First-principles data

## Cu7Al (R-3m)
DFT (LDA) results
remark: doubtful: it includes the strain energy of another functional's geometry
formation energy: 0.0 eV/atom

## RbGeO6I (P312), neutral Rb interstitial, 27-atom cell
DFT-r2SCAN results
largest shift of a host atom: 0.427 Å

## Ti2TaCrN3 (C2/m)
DFT-PBEsol results
calculated band gap: 0.0 eV

## ordered Sn0.2Ge0.4Si0.4 (Imm2), neutral V_Sn defect (site 2 of 2), 30-atom cell
DFT-r2SCAN results
mean outward shift of the defect site's first shell of neighbours: -0.360 Å
largest shift of a host atom: 0.455 Å